Crystal	Space group	Theory	Largest sphere-integrated Fe moment magnitude [μ_B]	Largest sphere-integrated Mn moment magnitude [μ_B]
tetragonal Ca1 Fe1 Mn2 O10 Sr3	I4mm	HSE06 hybrid DFT	3.47	2.62